Simulation summary

hexagonal ZnSe by HSE06@PBE => calculated energy band gap 2.40 eV [measured: band gap = 2.8 eV (wurtzite, 0 K, direct)]
ordered CsCdCl1.5Br1.5 (Pmm2) by optB88-vdW => m_e* 0.19 m_0